Computed values

ikunolite (Bi4S3) in R-3m; r²SCAN+D4; calculated band gap: 0.00 eV
Co3In2Ge2 in Immm; PBEsol+DMFT at 600 K with a fixed double counting, paramagnetic; PM-state E_gap (DMFT): 0.0 eV; DMFT quasiparticle mass enhancement m*/mb: 1.54; γ_DMFT per f.u.: 18.6 mJ/(mol K²); maximum instantaneous local moment along a single axis (DMFT): 1.39 Bohr magnetons; largest screened local moment along one axis from paramagnetic DMFT: 0.27 Bohr magnetons